Within hybrid DFT (HSE06), Be on Ga's site next to Se on As's site in zinc-blende GaAs (space group F-43m) (remark: shallow levels aren't counted) is found to have a charge state with the lowest formation energy at every EF in the gap of 0 e.

Within hybrid DFT (HSE06), an aluminum–nitrogen defect pair (Al_Si–N_C) in zinc-blende SiC (remark: shallow levels aren't counted) is found to have a charge state with the lowest formation energy at every EF in the gap of 0 e.

A scandium–lithium defect pair (Sc_Ga–Li_i) in GaN was studied in hybrid DFT (HSE06) (remark: shallow levels aren't counted), where its charge state with the lowest formation energy at every EF in the gap equals 1 e.

Within hybrid DFT (HSE06), a phosphorus–oxygen defect pair (P_Si–O_i) in Si (remark: shallow levels aren't counted) is found to have a charge state with the lowest formation energy at every EF in the gap of 1 e.